compound	space group	method	direct absorption onset at α = 1 μm⁻¹ [eV]	calculated E_onset − E_g [eV]	direct absorption onset at α = 10 μm⁻¹ [eV]	direct absorption coefficient at 589 nm [per μm]	theoretical maximum power conversion efficiency of a 0.5 μm thick solar cell from direct absorption [%]
monoclinic Rb2S2SeSi	C2/m, No. 12	r2SCAN+rVV10 shifted to the HSE06 gap	4.20	0.69	4.60	0.00	0.0